Calculated properties

LiAlO2 [I-42d] was studied in r2SCAN meta-GGA, where its density equals 2.72 g/cm³, its energy above competing phases equals 30 meV/atom and its cohesive energy equals 5.65 eV/atom. Measurements on LiAlO2 (γ, P41212) find a density of 2.605 g/cm³.
Within r2SCAN meta-GGA, orthorhombic Sc$_2$PbTe$_3$Se [Pnma] is found to have a density of 6.12 g/cm³, an energy above competing phases of 72 meV/atom and a cohesive energy of 4.11 eV/atom.
Within r2SCAN meta-GGA, rhombohedral BiPa [R$\bar{3}$m] is found to have a density of 11.35 g/cm³, an energy above competing phases of 35 meV/atom, a cohesive energy of 4.54 eV/atom and a states at Fermi level of 0.23 per eV per atom.
Li2NiGeO4 [P2/c] was studied in r2SCAN meta-GGA, where its density equals 5.01 g/cm³, its energy above competing phases equals 6 meV/atom and its cohesive energy equals 4.77 eV/atom.
Within r2SCAN meta-GGA, tetragonal InCu$_2$Er$_2$ [P4/mbm] is found to have a density of 9.47 g/cm³, an energy above competing phases of -39 meV/atom and a states at Fermi level of 0.76 per eV per atom.
Within r2SCAN meta-GGA, rhombohedral GaBiO$_2$ [R$\bar{3}$m] is found to have a density of 8.92 g/cm³, an energy above competing phases of 211 meV/atom, a cohesive energy of 4.08 eV/atom and a states at Fermi level of 0.12 per eV per atom.
rhombohedral CdHg$_6$ [R$\bar{3}$] was studied in DFT-LDA, where its density equals 14.04 g/cm³, its energy above competing phases equals 5 meV/atom and its states at Fermi level equals 0.29 per eV per atom.
rhombohedral GaInTi$_4$ZrC$_3$ [R3m] was studied in r2SCAN meta-GGA, where its density equals 5.88 g/cm³, its energy above competing phases equals 38 meV/atom, its cohesive energy equals 6.10 eV/atom and its states at Fermi level equals 0.27 per eV per atom.